DFT results

hexagonal SiC (4H, P6₃mc) with 1.3×10²¹ Pb atoms/cm³ occupying 2.78% of the Si positions, periodic array of neutral dopants, site beside 4 C (hexagonal), at the undoped r2SCAN lattice, site symmetry 3m | r2SCAN (remark: not checked against measurements; another form is close in energy, and other methods may prefer it) | ⟨dNN⟩ around Pb 2.139 Å | min. NN distance of Pb 2.135 Å | max. Pb NN distance 2.150 Å | off-site displacement of the lead atom 0.02 Å | mean radius R1 of the replaced atom's first coordination shell in the dopant-free host 1.888 Å | mean lattice strain Δa/a on cell relaxation 0.572 %